[r²SCAN+rVV10] bare Al(111), Cl atom (in Cl2MoO2; bonded to Mo, and to Al of the surface) of reacted MoO2Cl2 (split into ClMo (on Al), 2 × O (on Al) and Cl (on Al)), coverage 0.91 per nm² (remark: other products may be lower): Cl–Mo bond length = 2.94 Å, d(Cl–Al_surf) = 2.18 Å, vertical distance above the highest heavy atom of the adsorbate-free surface = 3.4 Å
[r²SCAN+rVV10] amorphous HfO2 with 6.7 OH per nm², Cl atom (bonded to Mo) of intact adsorbed MoO2Cl2, coverage 0.84 per nm² (remark: one small patch, and a learned potential made the glass): Cl–Mo bond length = 2.30 Å, vertical distance above the highest heavy atom of the adsorbate-free surface = 2.2 Å
[r²SCAN+rVV10] clean W(110) surface, Cl atom (in Cl2MoO; bonded to Mo, and to W of the surface) of the adsorbed product of the step MoO2Cl2 → MoOCl2* + O*, adsorbate coverage of 0.88 per nm² (remark: the product may have lower forms): Cl–Mo bond length = 2.52 Å, d(Cl–W_surf) = 2.54 Å, vertical distance above the highest heavy atom of the adsorbate-free surface = 2.6 Å
[r²SCAN+rVV10] adsorbate-free Y2O3(111) in the bixbyite structure, Cl atom (in ClMoO2; bonded to Mo, and to Y of the surface) of reacted MoO2Cl2 (split into ClMoO2 (on O and Y) and Cl (on Y)), adsorbate coverage of 0.52 per nm² (remark: other products may be lower): Cl–Mo bond length = 2.45 Å, d(Cl–Y_surf) = 2.88 Å, vertical distance above the highest heavy atom of the adsorbate-free surface = 2.0 Å